Calculated properties

Calculations on Pt in an interstitial position in gallium aluminum phosphide Ga<sub>3</sub>AlP<sub>4</sub> (space group P-43m, #215) (alloy with ordered site occupancies) with DD-RSH-CAM (remark: a lower state may be missing; this method missed its lab check) yield a q<sub>min</sub> (lowest stable charge state) of 0.00 e.
With HSE06, we obtain for a La atom occupying a Mo lattice site in α-MoTe<sub>2</sub> (remark: a charge may not be stable; not checked against measurements) a q<sub>min</sub> (lowest stable charge state) of -3 e.
Calculations on an Ir atom occupying a Mo lattice site in rhombohedral MoS<sub>2</sub> with DD-RSH-CAM (remark: a charge may not be stable) yield a q<sub>min</sub> (lowest stable charge state) of -2 e.
Calculations on Mo on Si's site in Si2CN4 (space group Aea2) with r2SCAN with HSE06 band edges (remark: the carriers may be the host's own; a charge may not be stable) yield a q<sub>min</sub> (lowest stable charge state) of -3 e.